Simulation summary

compound	case	theory	remark	result
a-Si₃N₄ slab carrying 4.3 F and 4.3 NH per nm² of surface	etch step (*N)2(*NH)SiF + HF(g) + H2O(g) → (*N)2SiF2···*NH2 + H2O(g) (HF adding across the Si-N back bond (to *NH), with H2O as the proton's relay), reacting Si with initial Si–F 1.59 Å and Si–N 1.69, 1.80 and 1.84 Å, 1.16 nm² supercell	rev-vdW-DF2//r2SCAN+rVV10	not checked against measurements; one patch of a glass that a learned potential made; one site of one small amorphous model; the surface is metastable, as it has a lower form	co-adsorption energy of both molecules before reaction (negative if bound) -1.26 eV
GaAs(100)-(2×2) surface whose top layer is As dimers, each with one H	etch step *Ga + *AsH + HF(g) + HF(g) → *Ga-F + *AsH-H + HF(g) (HF splitting its H-F bond over Ga and AsH, with a second HF as the proton's relay), cell area 1.28 nm²	r2SCAN+rVV10	not checked against measurements	co-adsorption energy of both molecules before reaction (negative if bound) -0.88 eV; reaction energy (from the separated reactants to the separated products) -0.25 eV; reaction energy (from the separated reactants to the adsorbed products, before desorption) -0.74 eV; desorption energy of the gaseous product 0.50 eV
α-cristobalite SiO2(101) with 4.9 OCH3 per nm²	etch step (*O)3Si(OCH3) + HF(g) + HF(g) → (*O)3SiF + CH3OH(g) + HF(g) (HF replacing OCH3, with a second HF as the proton's relay), 1.63 nm² cell	r2SCAN+rVV10	not checked against measurements	co-adsorption energy of both molecules before reaction (negative if bound) -1.06 eV; reaction energy (from the separated reactants to the separated products) -0.29 eV; reaction energy (from the separated reactants to the adsorbed products, before desorption) -1.45 eV; desorption energy of both gaseous products 1.16 eV
(2×1)-reconstructed Ge(100) surface with each dimer atom capped by a single H	etch step (*Ge)2(*GeH)GeH + HF(g) + H2O(g) → (*Ge)2GeHF + *GeH2 + H2O(g) (HF breaking the Ge-Ge dimer bond, with H2O as the proton's relay), in-plane cell area of 1.28 nm²	HSE06-D3(BJ)//r2SCAN+rVV10	not checked against measurements	co-adsorption energy of both molecules before reaction (negative if bound) -0.73 eV
rutile GeO₂(110) fluorinated to 5.6 terminal F and 5.6 bridging F per nm²	etch step *GeF2 + *O + HF(g) + HF(g) → *GeF2-F + *O-H + HF(g) (HF splitting its H-F bond over GeF2 and O, with a second HF as the proton's relay), initial-state d(Ge–O) = 1.84, 1.84, 1.86, 1.86 Å, d(Ge–F) = 1.92, 1.92 Å, 1.07 nm² surface cell	RPBE//r2SCAN+rVV10	not checked against measurements; sensitive to the slab's thickness	co-adsorption energy of both molecules before reaction (negative if bound) -0.26 eV
Si0.5Ge0.5(100)-(2×1), with one H on each dimer atom	etch step (*Ge)(*Si)Ge(OH)2 + H2O(g) + H2O(g) → (*Ge)Ge(OH)3 + *SiH + H2O(g) (H2O breaking the Ge-Si back bond, with a second H2O as the proton's relay; once the site has reacted with 1 H2O), at the Ge that starts bonded to O at 1.79, O at 1.80, Si at 2.40 and Ge at 2.44 Å, whose 2.40 Å bond breaks, 1.22 nm² cell	RPBE//r2SCAN+rVV10	not checked against measurements; one random arrangement of the alloy	co-adsorption energy of both molecules before reaction (negative if bound) -0.45 eV; reaction energy (from the separated reactants to the separated products) 0.44 eV; reaction energy (from the separated reactants to the adsorbed products, before desorption) 0.56 eV; desorption energy of the gaseous product -0.12 eV
dimerized Si(100)-(2×1) with one NH₂ at the same end of every dimer in the row and one H at the opposite end	etch step (*Si)2(*SiH)Si(NH2) + HF(g) + HF(g) → (*Si)(*SiH)SiF(NH2) + *SiH + HF(g) (HF breaking the Si-Si back bond, with a second HF as the proton's relay), in-plane cell area of 1.18 nm²	rev-vdW-DF2//r2SCAN+rVV10	not checked against measurements	co-adsorption energy of both molecules before reaction (negative if bound) -1.64 eV; reaction energy (from the separated reactants to the separated products) -0.65 eV; reaction energy (from the separated reactants to the separated products, at the best site found) -0.81 eV; reaction energy (from the separated reactants to the adsorbed products, before desorption) -1.01 eV
fluorinated cubic bixbyite Y₂O₃(111) with F density 9.3 nm⁻²	etch step *YF2 + *O + HF(g) + HF(g) → *YF2-F + *O-H + HF(g) (HF splitting its H-F bond over YF2 and O, with a second HF as the proton's relay), initial-state d(Y–O) = 2.20, 2.22, 2.28, 2.33 Å, d(Y–F) = 2.29, 2.38 Å, 1.94 nm² surface cell	HSE06-D3(BJ)//r2SCAN+rVV10	not checked against measurements; the surface has many forms, and lower ones may exist	co-adsorption energy of both molecules before reaction (negative if bound) -1.22 eV; reaction energy (from the separated reactants to the separated products) -1.53 eV; reaction energy (from the separated reactants to the adsorbed products, before desorption) -2.31 eV; desorption energy of the gaseous product 0.78 eV